First-principles data

With TASK on r2SCAN geometries, we obtain for GaAlAs2 (P-4m2) with S on 1.56% of the As sites (3.4×10²⁰ cm⁻³) (ordered alloy, periodic array of neutral dopants, at the undoped r2SCAN lattice, no spin-orbit coupling) (remark: the same calculation in HSE06 missed its lab check) a m*_opt (undoped host, rigid bands, same electron concentration) of 0.281 mₑ and an unscreened plasma frequency ħω_p (rigid-band model of the undoped host, same electron density) of 1.30 eV.